Computed values

Compound; Space group; System; Theory; Remark; Result
o-hafnia; Pca2₁; Ti substituting for Hf next to Zr substituting for Hf (Ti_Hf–Zr_Hf), charge +1, spin 1/2, about C1 symmetry, nucleus: Hf with 7 O at 2.09 to 2.23 Å, 2.14 Å from the atom with the most spin; PBEsol on HSE06 geometries; "a lower, rearranged state exists; the electron may be partly the host's own"; Voronoi spin population of the atom -0.007 electrons
low-density a-InGaZnO₄ (5.24 g/cm³) with interstitial H; -; structure 6, 168 atoms per cell, E_F = E_C, μ = ½E(H₂); HISS; "a learned potential made the glass; not checked against measurements"; min. E_f over sites (charge state +1) -0.63 eV
H_i defect in amorphous In-Mg oxide, cation ratio In:Mg = 5:1; -; 145-atom model no. 2; DD-PBE0; "a learned potential made the glass; the activation energy is too high, to judge by measurements on In-Ga-Zn oxides"; long-range migration barrier from the lowest-energy site, charge state +1 1.50 eV
monoclinic zirconium dioxide; P2₁/c; C substituting for O next to Ti substituting for Zr (C_O–Ti_Zr), ground-state structure at each charge state q; DD-r²SCAN; not checked against measurements; "P_min (q = +2, E_F at VBM), lowest principal value of the elastic dipole tensor P_ij (P > 0 for expansion) -8.0 eV; intermediate principal component of the defect elastic dipole in charge state +2, Fermi energy at the valence-band maximum, positive for a defect that expands the host -7.1 eV; elastic dipole tensor, max. principal value (q = +2, E_F at VBM, > 0 for expansion) 1.5 eV"
amorphous SiOCN with 11% H (modelled as Si40O40N18C10H14); -; one Ne atom, at one cell's bottleneck, in a ring of 8 Si, 2 C, 1 N and 5 O atoms, centred 2.07 Å from the nearest atom of the undisturbed glass, closest contact Ne to H 2.28 Å; transition-state theory on r²SCAN+rVV10; "not checked against measurements; the glass is a bond-switching model; uncertain by an order of magnitude or more; a real film may be far more permeable"; "log₁₀ gas permeability in mol·m/(m²·s·Pa), that cell, dilute limit, 25 °C -19.8; log₁₀ gas permeability in mol·m/(m²·s·Pa), that cell, dilute limit, 200 °C -17.5; log₁₀ gas permeability in mol·m/(m²·s·Pa), that cell, dilute limit, 400 °C -16.3"
InGaZnO4 (R3m) with Se on 11.1% of the Ga sites (1.4×10²¹ cm⁻³); -; crystal with Ga and Zn in separate layers, periodic array of neutral dopants, at the undoped r2SCAN lattice, site symmetry m, no spin-orbit coupling; LAK on r²SCAN geometries; "not checked against measurements; another form is close in energy, and other methods may prefer it"; "calculated mean energy of the lowest minority-spin impurity band in the gap above the valence band edge 0.22 eV; calculated bottom of the lowest minority-spin impurity band in the gap, above the valence band edge 0.03 eV; calculated top of the lowest minority-spin impurity band in the gap above the valence band edge 0.26 eV; filling fraction of the lowest-lying minority-spin impurity band within the gap 100 %; Se weight of the lowest minority-spin impurity band in the band gap 16 %; contribution of the neighbors of Se to the lowest minority-spin impurity band in the gap 54 %"
ordered In₀.₂₅Al₀.₇₅As; P4̄3m; Pd interstitial (Pdᵢ), ordered alloy, chemical potentials referenced to the elemental phases; r²SCAN with HSE06 band edges; "a lower state may be missing; not checked against measurements"; "midgap formation energy 0.82 eV; preferred defect charge q with the electron chemical potential at mid-gap 0.00 e"
Ge (germanium); -; S on a lattice site (S_Ge), +2 charge state, excluding phonon scattering by free carriers; r²SCAN + T-matrix and Boltzmann transport; this method missed its lab check on dopants that give free carriers; "phonon thermal conductivity at 300 K and a defect density of 1 × 10¹⁷ cm⁻³ 60.4 W/m-K; lattice component of the thermal conductivity at 300 K with 1 × 10¹⁸ defects per cm³ 60.1 W/m-K; 300 K lattice thermal conductivity at a defect density of 1E19 cm-3 58.1 W/m-K; phonon thermal conductivity at 300 K and a defect density of 1 × 10²⁰ cm⁻³ 45.7 W/m-K; κ_L at 300 K with 1 × 10²¹ defects/cm³ 21.8 W/m-K"
orthorhombic antimony triselenide; -; As substituting for Se (As_Se), 4c Wyckoff site, 5 Sb neighbors, mean distance 3.00 Å; r²SCAN+rVV10; -; "arsenic Bader net charge at a total defect charge of +5 0.51 e; arsenic Bader net charge at a total defect charge of -1 -0.59 e"
2H-molybdenum disulphide; -; C substituting for S next to P substituting for S (C_S–P_S), 2H polytype, at the measured lattice, charge -1, C3v symmetry, local vibrational mode: the highest of 2, 2-fold degenerate; r2SCAN; -; ¹²C→¹³C isotope shift of the harmonic frequency for the defect's C atom -25.4 cm^-1
amorphous In-Ga oxide (In:Ga = 2:1); -; "O atom (bonded to 2 In and 1 Ga; 2.56 Å from the defect) at an O vacancy with one H 4.4 Å away (charge +1; as H on metal; the missing O was bonded to 1 In and 2 Ga; the metals nearest to the vacant site are Ga at 2.1 Å, Ga at 2.5 Å, In at 2.7 Å, In at 3.1 Å and Ga at 3.2 Å)"; HSE06 on r²SCAN geometries; "such values missed their lab check; a learned potential made the glass"; C_Q (e²qQ/h) of ¹⁷O 4.98 MHz
ordered Ga₀.₇₅Al₀.₂₅P; P4̄3m; Ag interstitial (Agᵢ), alloy with ordered site occupancies, growth conditions best suited to forming the defect, μ_Ag − μ_Ag(elemental) = 0 eV; r²SCAN with HSE06 band edges; "a lower state may be missing; the defect may not keep this charge in a larger cell; not checked against measurements"; charge-state +2 formation energy (E_F at the VB maximum) 2.33 eV
amorphous HfO2 between W(110) electrodes with 6.2 more O per nm²; -; "O atom (bonded to 4 Hf at 2.11 to 2.32 Å; 2.5 Å from the defect's centre; 3.5 Å into the amorphous HfO2 from the electrode's outer plane) at H on O's site (1.3 Å outside the electrode's outer plane) in a stack"; PBEsol ΔSCF on r²SCAN geometries; "atoms' shifts narrowly missed their lab check; one small model of the interface; the stack has a lower, rebuilt form; the shift's zero is unsure by a few tenths of an eV"; "O 1s BE shift (reference: mean peak position in defect-free amorphous HfO₂, 3–5.5 Å from the metal) 0.08 eV; O 1s core-level shift in the initial-state approximation, referenced to the average over sites 3–5.5 Å from the metal in defect-free a-HfO₂ 0.18 eV; O 1s ΔBE, final-state part (ref. mean line 3–5.5 Å from the metal in defect-free a-HfO₂) -0.10 eV"
amorphous Ga-Zn oxide (Ga:Zn = 2:1); -; O atom (bonded to 3 Ga at 1.87 to 1.94 Å), defect-free, quenched sample 6; r2SCAN; "such values missed their lab check; a learned potential made the glass"; "C_Q (e²qQ/h) of ¹⁷O 6.22 MHz; quadrupole asymmetry parameter η 0.24"
HfSiO₄ (hafnium silicate); I4₁/amd; F substituting for O next to La substituting for Hf (F_O–La_Hf), charge -1, spin 1/2, about Cs symmetry, nucleus: O with 1 Si at 1.64 Å and 2 Hf at 2.08 to 2.18 Å, 1.64 Å from the atom with the most spin; HSE06; this charge is never the stable one; "isotropic hyperfine parameter a for ¹⁷O -95.2 MHz; anisotropic ¹⁷O hyperfine coupling constant b (A∥ = a + 2b) -10.2 MHz; ¹⁷O quadrupole coupling constant -2.56 MHz; η 0.48; Voronoi spin population of the atom 0.073 electrons; integrated s spin density inside the atomic PAW sphere 0.010 electrons"
clean (110)-oriented AlAs surface; -; "reaction Sb(CH3)3(g) → Sb(CH3)2* + CH3* (dissociative adsorption; Sb(CH3)2 goes to the As atom and CH3 to the Al atom) at two bonded surface atoms (bare Al and bare As), lateral cell size 1.36 nm²"; r²SCAN+rVV10; -; "saddle-point distance R(Sb···As) of the bond formed in the reaction 3.07 Å; saddle-point distance R(C···Al) of the bond formed in the reaction 2.04 Å; TS bond length of the scissile Sb-C bond 2.81 Å"